DFT results

Compound; System; Theory; Remark; Result
bare Al(100); recoil ejection of Al from the surface, kick along the outward normal to the Al atom, which has 12 Al-Al bonds to the surface and lies 2.03 Å below the highest atom, 1.27 nm² cell at 0 K; r²SCAN molecular dynamics; not checked against measurements; "outward kinetic energy of the emitted aluminum atom far from the surface, estimated for a recoil of 12.36 eV 0.68 eV; outward kinetic energy of the emitted aluminum atom far from the surface, estimated for a recoil of 13.76 eV 2.55 eV; outward kinetic energy of the emitted aluminum atom far from the surface, estimated for a recoil of 17.2 eV 6.44 eV"
bare a-Al2O3; recoil ejection of Al from the surface, kick along the outward normal to the Al atom, which has 4 Al-O bonds to the surface and lies 1.23 Å below the highest atom, 1.11 nm² cell at 0 K; r²SCAN molecular dynamics; "not checked against measurements; it probably comes clear as an ion, and the cost of making it neutral is counted; a learned potential made the glass"; outward kinetic energy of the emitted aluminum atom far from the surface, estimated for a recoil of 19.55 eV 0.63 eV